When the reaction In-O-H* + GaMe3 → In-O-GaMe2* + CH4 (next cycle's ligand exchange; following O-H* + InMe3 → O-InMe2* + CH4 and then O-InMe2* + H2O → O-InMe(OH)* + CH4 and then O-InMe(OH)* + H2O → O-In(OH)2* + CH4; the grafted In is bonded to one O and one OH of the surface) on α-cristobalite SiO2(101) with 4.9 single silanols per nm² (1.63 nm² cell) is calculated with rev-vdW-DF2//r²SCAN+rVV10 (remark: not checked against measurements; the starting surface has a lower form), the energy of adsorption of the unreacted species (exothermic taken as negative) is -0.83 eV, the net energy change from isolated reactants to isolated products is -1.17 eV, the reaction energy at the best site found, after byproduct desorption and relative to the separated reactants is -1.41 eV, the ΔE_rxn from separated reactants to products still adsorbed on the surface is -1.32 eV and the E_des of the gas-phase product is 0.14 eV.

When the ligand transfer F* + Ga(CH3)3 → CH3* + GaF(CH3)2, which hands CH3 to a top In atom (originally bonded to 6 F) on (011̄2) InF₃ surface (1.17 nm² cell) is calculated with RPBE//r²SCAN+rVV10 (remark: not checked against measurements; a ligand has nearly transferred in the adsorbed state), the adsorption energy of the unreacted molecule (negative = exothermic) is -0.41 eV.

When the reaction Si3H8(g) → Si3H7* + H* (dissociative adsorption; Si3H7 goes to the Si rest atom and H to the Si adatom) at an adatom and the nearest rest atom (bare Si and bare Si) on clean Si(111)-(2×2) with adatoms (1.54 nm² cell) is calculated with r²SCAN+rVV10 (remark: not checked against measurements), the precursor-state adsorption energy before reaction (negative = bound) is -0.48 eV and the energy of the product relative to the separated reactants is -2.23 eV.

When the reaction O-Zr(C5H5)(NMe2)2* + H2O → O-Zr(C5H5)(NMe2)(OH)* + HNMe2 (co-reactant's ligand exchange; following O-H* + ZrCp(NMe2)3 → O-Zr(C5H5)(NMe2)2* + HNMe2; the grafted Zr is bonded to two O and one OH of the surface) on hydroxylated monoclinic HfO2(001), with 7.6 bridging OH per nm² (1.06 nm² cell) is calculated with RPBE//r²SCAN+rVV10 (remark: not checked against measurements), the energy of adsorption of the unreacted species (exothermic taken as negative) is -0.20 eV, the net energy change from isolated reactants to isolated products is -1.42 eV, the reaction energy at the best site found, after byproduct desorption and relative to the separated reactants is -2.08 eV, the ΔE_rxn from separated reactants to products still adsorbed on the surface is -0.53 eV and the E_des of the gas-phase product is -0.88 eV.

When the reaction SiH2(g) + Cl* → SiH2Cl* (insertion in a surface bond) at a surface Ge atom on Cl-terminated Ge(001)-(2×1) (2.56 nm² cell) is calculated with rev-vdW-DF2//r²SCAN+rVV10 (remark: not checked against measurements; a structure isn't fully relaxed), the precursor-state adsorption energy before reaction (negative = bound) is -1.25 eV.

We ran rev-vdW-DF2//r²SCAN+rVV10 on the ligand transfer F* + CCl4 → Cl* + CFCl3, which hands Cl to a top Zn atom (originally bonded to 5 F) on (110) ZnF₂ surface (1.65 nm² cell) (remark: not checked against measurements) and found that its adsorption energy of the unreacted molecule (negative = exothermic) is -0.57 eV, its energy of reaction between the separated reactants and the separated products is -0.45 eV, its reaction energy to the adsorbed products, referenced to the separated reactants, excluding desorption is -1.01 eV and its desorption energy of the volatile product is 0.56 eV.

We ran rev-vdW-DF2//r²SCAN+rVV10 on the reaction O-H* + InCl3 → O-InCl2* + HCl (first ligand exchange) on hydroxylated β-Ga2O3(010), with 5.8 terminal OH and 5.8 bridging OH per nm² (1.37 nm² cell) (remark: not checked against measurements; a more strongly bound state lies off this path) and found that its precursor-state adsorption energy before reaction (negative = bound) is -1.84 eV.

When the etch step *AlF + *O + HCl(g) → *AlF-Cl + *O-H (HCl splitting its H-Cl bond) on fluorinated α-Al₂O₃(11̄02) with 8.2 terminal F and 8.2 μ-F per nm² (at a site with one Al that starts bonded to O at 1.83, O at 1.85, O at 1.88, O at 1.94, O at 2.00 and F at 1.93 Å, 1.22 nm² cell) is calculated with r²SCAN+rVV10 (remark: not checked against measurements; the surface is metastable, as it has a lower form), the adsorption energy of the pre-reaction complex (negative if exothermic) is -0.37 eV.

When the etch step (*Si)GeCl3 + Cl(g) → *Si• + GeCl4(g) (Cl• breaking the last Ge-Si back bond, from the Ge side; once the site has reacted with 2 Cl2) on Si0.5Ge0.5(100)-(2×1), with one Cl on each dimer atom (at a site where one Ge atom starts bonded to Cl at 2.17, Cl at 2.17, Cl at 2.17, Si at 2.52 Å, 1.22 nm² cell) is calculated with HSE06-D3(BJ)//r²SCAN+rVV10 (remark: not checked against measurements; includes the strain of a crowded layer; one random arrangement of the alloy; without the halogen atom's spin-orbit coupling), the adsorption energy of the unreacted molecule (negative = exothermic) is -0.29 eV and the energy of reaction between the separated reactants and the separated products is -3.14 eV.

When the etch step (*N)2(*NH)SiH + HF(g) → (*N)2(*NH)SiF + H2(g) (HF replacing H) on β-Si3N4(0001) with 6.0 Si-H and 6.0 NH per nm² (1.50 nm² cell) is calculated with RPBE//r²SCAN+rVV10 (remark: not checked against measurements), the adsorption energy of the pre-reaction complex (negative if exothermic) is -0.13 eV, the net energy change from isolated reactants to isolated products is -1.31 eV, the E(adsorbed products) − E(separated reactants) is -1.28 eV and the desorption energy E_des of the volatile product is -0.03 eV.

When the ligand transfer F* + TiCl4 → Cl* + TiFCl3, which hands Cl to a top Ga atom (originally bonded to 6 F) on six-coordinated surface site of GaF₃(011̄2) (2.01 nm² cell) is calculated with r²SCAN+rVV10 (remark: not checked against measurements), the adsorption energy of the unreacted molecule (negative = exothermic) is -1.68 eV, the energy of reaction between the separated reactants and the separated products is -0.27 eV, the reaction energy to the adsorbed products, referenced to the separated reactants, excluding desorption is -0.90 eV, the desorption energy of the volatile product is 0.64 eV and the reaction energy from the separated reactants to the separated products, in the surface's lowest form found is -0.43 eV.

When the etch step HCl(g) → Cl (on 1 Ga) + H (on 1 P) (HCl splitting its H-Cl bond, starting over Ga and P) on GaP (110) surface, no adsorbates (1.25 nm² cell) is calculated with ωB97M-V//r²SCAN+rVV10 (remark: not checked against measurements), the adsorption energy of the unreacted molecule (negative = exothermic) is -0.37 eV, the E(product) − E(separated reactants) is -1.37 eV and the E(lowest product found) − E(separated reactants) for the same dissociation (product bonding may differ from the equation) is -1.59 eV.

When the reaction PH2C(CH3)3(g) → PHC(CH3)3* + H* (dissociative adsorption; PHC(CH3)3 goes to the Ga atom and H to the As atom) at two bonded surface atoms (bare Ga and bare As) on clean GaAs(110) (1.35 nm² cell) is calculated with RPBE//r²SCAN+rVV10 (remark: not checked against measurements), the precursor-state adsorption energy before reaction (negative = bound) is -0.23 eV and the energy of the product relative to the separated reactants is 0.31 eV.

We ran HSE06-D3(BJ)//r²SCAN+rVV10 with a CCSD(T) cluster correction on the reaction AlCH3(g) + H* → AlH(CH3)* (insertion in a surface bond) at a surface Si atom on hydrogen-covered (112̄0) surface of 4H-SiC (1.07 nm² cell) (remark: not checked against measurements) and found that its energy of adsorption of the unreacted species (exothermic taken as negative) is -0.54 eV and its energy of reaction from isolated reactants to product is -1.18 eV.

We ran HSE06-D3(BJ)//r²SCAN+rVV10 on the reaction AsH3(g) → AsH2* + H* (dissociative adsorption; AsH2 goes to the Al adatom and H to the N rest atom) at an adatom and the nearest rest atom (bare Al and bare N) on clean AlN(0001̄)-(2×2) surface with Al adatoms (1.00 nm² cell) (remark: not checked against measurements) and found that its precursor-state adsorption energy before reaction (negative = bound) is -1.07 eV and its energy of the product relative to the separated reactants is -3.39 eV.

We ran HSE06-D3(BJ)//r²SCAN+rVV10 with a ωB97M-V cluster correction on the reaction SiHCl3(g) → SiCl3* + H* (dissociative adsorption; SiCl3 goes to the Sn atom and H to the Ge atom) at the two atoms of one dimer (bare Ge and bare Sn) on otherwise H-covered Ge(001)-2×1 (2.56 nm² cell) (remark: not checked against measurements) and found that its precursor-state adsorption energy before reaction (negative = bound) is -0.60 eV and its energy of the product relative to the separated reactants is -1.72 eV.

We ran RPBE//r²SCAN+rVV10 on the reaction O-Ti(OiPr)3* + H2O → O-Ti(OH)(OiPr)2* + iPrOH (co-reactant's ligand exchange; following O-H* + Ti(OiPr)4 → O-Ti(OiPr)3* + iPrOH; the grafted Ti is bonded to two O and one OH of the surface) on non-crystalline Ta₂O₅ with 4.7 surface OH per nm² (1.27 nm² cell) (remark: not checked against measurements; one patch of a glass that a learned potential made) and found that its precursor-state adsorption energy before reaction (negative = bound) is -0.18 eV, its E(separated products) − E(separated reactants) is 0.00 eV, its E(separated products, best site found) − E(separated reactants) is -0.40 eV, its reaction energy to the adsorbed product state, referenced to the separated reactants, before desorption is 0.16 eV and its desorption energy of the gas-phase product is -0.16 eV.